Computed values

| formula | system | theory | remark | shift in the O K-edge absorption threshold with respect to the same atom without the defect [eV] | defect-induced shift of the same atom's O K-edge absorption centroid [eV] |
|---|---|---|---|---|---|
| amorphous In-Ga oxide (In:Ga = 2:1) | O atom (of a hydroxyl; neighbours In at 2.23 Å (which has 6 O), In at 2.26 Å (5 O); H at 0.971 Å; 0.97 Å from the defect) at interstitial H (charge +1; as a hydroxyl; nearest metals In at 2.6 Å, In at 2.6 Å, In at 2.8 Å, Ga at 2.8 Å and Ga at 3.0 Å) | r²SCAN with a full core hole | such values missed their lab check; a learned potential made the glass | 1.99 | 0.56 |
| InGaZnO₄ in a low-density amorphous state at 5.24 g/cm³ | O atom (neighbours Zn at 1.83 Å (which has 3 O), Zn at 1.86 Å (4 O), Zn at 1.91 Å (4 O); 2.89 Å from the defect) at an O vacancy (charge +2; the missing O was bonded to 1 In, 1 Ga and 1 Zn; nearest metals Zn at 2.2 Å, Ga at 3.0 Å, Zn at 3.4 Å, In at 3.4 Å and Zn at 3.4 Å) | r²SCAN with a full core hole | such values missed their lab check; a learned potential made the glass; the structure isn't a minimum in HSE06; includes a lasting rearrangement of the glass | -1.15 | 0.01 |
| amorphous Ga-Zn oxide (Ga:Zn = 1:5) | O atom (neighbours Zn at 1.93 Å (which has 4 O), Zn at 1.94 Å (4 O), Zn at 1.96 Å (4 O), Zn at 2.06 Å (5 O); 3.55 Å from the defect) at an O vacancy (charge 0; the missing O was bonded to 4 Zn; nearest metals Zn at 1.5 Å, Zn at 1.6 Å, Zn at 2.3 Å, Zn at 2.4 Å and Zn at 3.6 Å) | r²SCAN with half a core hole | such values missed their lab check; a learned potential made the glass | -0.22 | 0.21 |